Calculated properties

r2SCAN+rVV10 with HSE06 band edges gives a Ca5P3O12F(0001) [P63/m]/MoS2(0001) [R3m] stack a VBO (Ca5P3O12F − MoS2) of -1.53 eV and a CBO (Ca5P3O12F − MoS2) of 4.60 eV.